DFT results

* monoclinic cobalt diiodide (CoI2) [C2/m]: RPBE//rev-vdW-DF2 (remark: open d shells are described poorly without a U; only collinear orders in a small cell were searched) net magnetic moment per formula unit 0.51 μB, largest atomic moment 1.71 μB
* wz-Al0.67Sc0.33N with a cation-site Ga concentration of 16.7%, (0001) film, 0% biaxial strain, one Al24Sc16Ga8N48 SQS, single-domain: PBEsol (remark: the same calculation in r2SCAN+rVV10 missed its lab check) piezoelectric constant d33,f of a clamped film (along its normal) 12.33 pm/V
* amorphous MoO3 with 4.1 OH/nm² (model of the native oxide on Mo), reaction Ru(chd)(CO)3 → Ru(chd)(CO)2* + CO (Ru(chd)(CO)3 = tricarbonyl(1,3-cyclohexadiene)ruthenium), 1.46 nm² supercell, gas pressure 10 Pa: transition-state theory on r²SCAN+rVV10 (remark: this method missed its lab check on sticking probabilities; an electron probably moves on adsorption; from a constrained structure, not a true saddle; one patch of a glass that a learned potential made; with estimated vibrations) log10 of the net rate per site in s⁻¹, ignoring competing reactions (150 °C) -2.9, log10 of the net rate per site in s⁻¹, ignoring competing reactions (250 °C) -2.7, log10 of the net rate per site in s⁻¹, ignoring competing reactions (350 °C) -2.5, log10 of the net rate per site in s⁻¹, ignoring competing reactions (450 °C) -2.4
* the gas-phase dissociation ZrMeCl3⁺ → ZrCl3⁺ + CH3: ωB97M-V//ωB97X-D3(BJ) (remark: not checked against measurements) dissociation energy at 0 K 1.23 eV
* amorphous indium gallium zinc oxide (In:Ga:Zn = 2:3:1 in atomic ratio) with interstitial chlorine, charge -1, as a chloride ion, with Cl bonded to In at 2.56 Å, In at 2.74 Å: r2SCAN (remark: a learned potential made the glass) highest harmonic wavenumber of the defect's atoms, with the host held 246 cm-1, Bader charge of that Cl -0.68 e
* Br in place of one Si atom in the top plane of the Ni/Si-terminated NiSi(010) surface, axes b < a < c, Br relaxes off the site: rev-vdW-DF2 (remark: this method missed its lab check on pure metals) substitution energy (Br taken from gaseous HBr minus ½ H2, Si returned to solid Si) -0.84 eV, segregation energy (from the like site 5.0 Å deep, negative if this site is favored) -3.94 eV
* the gas-phase reaction SeH(OiPr) → SeH(OH) + propene: r²SCAN-D4//PBE0-D3(BJ) (remark: not checked against measurements) activation enthalpy at 298 K (one step) 201.3 kJ/mol
* B–O bond scission by HCl(aq) in the B(OH)2-OSi(OH)3 cluster model of borosilicate glass, 3 additional explicit water molecules, 1 M preassociated etchant, direct pathway without an adduct, not the lowest pathway found: LC-ωPBE-D3(BJ)/SMD//B3LYP-D4 (remark: this method missed its lab check) Gibbs energy barrier at 25 °C (largest rise from the reactants or any minimum reached first) 95.1 kJ/mol